GaSb (F-43m), in tension along [111], other stresses relaxed by r2SCAN (remark: past the first instability in r2SCAN) -> smallest gallium–antimony separation at maximum stress between atoms that were neighbours at zero strain 2.68 angstrom, d_max(Ga–Sb) at peak stress over pairs that are neighbors at zero strain 3.06 angstrom